First-principles data

At the DFT-r2SCAN level, orthorhombic intermetallic NdGa (space group Cmcm) shows a Fermi-level density of states of 0.78 per eV per atom.

At the DFT-r2SCAN level, Pd8Zn3P2 (space group Cmmm) shows a Fermi-level density of states of 0.23 per eV per atom.

At the DFT-r2SCAN level, Ti4CoGa (space group P4/mcc) shows a Fermi-level density of states of 1.17 per eV per atom.

At the DFT-r2SCAN level, Pd12CuAu6 (space group R-3) shows a Fermi-level density of states of 0.79 per eV per atom.

At the DFT-r2SCAN level, tetragonal intermetallic ScNi4Zn8 (space group I4/mmm) shows a Fermi-level density of states of 0.50 per eV per atom.

According to DFT-r2SCAN, monoclinic intermetallic YAu3Ga2 (space group C2/m) has a Fermi-level density of states of 0.34 per eV per atom.

At the DFT-r2SCAN level, tetragonal intermetallic Ag3In (space group I4/mmm) shows a Fermi-level density of states of 0.27 per eV per atom.

At the DFT-r2SCAN level, tetragonal lanthanum manganese iron carbide LaMnFeC2 (space group I-4m2) shows a Fermi-level density of states of 0.38 per eV per atom.

At the DFT-r2SCAN level, hexagonal intermetallic Y3NiAl5 (space group P-62m) shows a Fermi-level density of states of 0.28 per eV per atom.

According to DFT-r2SCAN, tetragonal Ca2Ni4Ge3As (space group P4mm) has a Fermi-level density of states of 0.59 per eV per atom.

According to DFT-r2SCAN, tetragonal intermetallic HfZn2Ga (space group P4/mmm) has a Fermi-level density of states of 0.26 per eV per atom.

According to r2SCAN+rVV10, monoclinic Tl2Cr2GeTe6 (space group C2/m) has a Fermi-level density of states of 0.29 per eV per atom.

According to DFT-r2SCAN, tetragonal intermetallic MnPd4Au4 (space group I4/mmm) has a Fermi-level density of states of 0.34 per eV per atom.

At the DFT-r2SCAN level, monoclinic intermetallic PdPtZn (space group Pm) shows a Fermi-level density of states of 0.39 per eV per atom.

According to DFT-r2SCAN, hexagonal intermetallic FePt3 (space group P63/mmc) has a Fermi-level density of states of 0.59 per eV per atom.

According to DFT-r2SCAN, Sc6AlSi2 (space group Immm) has a Fermi-level density of states of 0.69 per eV per atom.